{"formula": "ordered Ga1.5Al0.5S3", "sg": "Cm, no. 8", "xc": "PBE+D3", "remark": "doubtful: it includes the strain energy of another functional's geometry", "ΔHf [eV per atom]": -0.8}
{"formula": "ordered Zr0.5Ti0.5O2", "sg": "I41md, no. 109", "xc": "MACE-MPA-0 (machine-learned potential)", "ΔHf [eV per atom]": -3.3, "experiment": "ZrTiO4 (Pbcn): formation enthalpy -2024.1 kJ/mol (298 K)"}
{"formula": "Fe7CoNi6", "sg": "P4/mmm, no. 123", "xc": "AM05", "remark": "doubtful: it includes the strain energy of another functional's geometry", "ΔHf [eV per atom]": 0.0}
{"formula": "Na2PdH4", "sg": "I4/mmm, no. 139", "xc": "DFT (PBEsol)", "ΔHf [eV per atom]": -0.3}